With DFT-PBE, we obtain for FeNb<sub>4</sub>Si (P4/mcc) a ħω_p (minimum over directions) of 2.42 eV, a plasma frequency maximized over polarization directions of 2.83 eV, a root mean square Fermi velocity of 1.95 10⁵ m/s, an electron mean free path–resistivity product λρ_0 of 16.3 10⁻¹⁶ Ω m², a ρλ along the best axis of 13.5 10⁻¹⁶ Ω m² and a highest ρλ among the transport axes of 18.1 10⁻¹⁶ Ω m².